{"formula": "orthorhombic Zr3Ru", "sg": "Immm", "xc": "HSE06", "lowest optical phonon at the zone centre (negative if imaginary) [cm⁻¹]": 99.12}
{"formula": "RaCaPd2O6", "sg": "P3m1", "xc": "GGA-PBEsol", "lowest optical phonon at the zone centre (negative if imaginary) [cm⁻¹]": -107.7, "mean electronic relative permittivity": 5.554, "long-wavelength refractive index (mean over directions)": 2.357}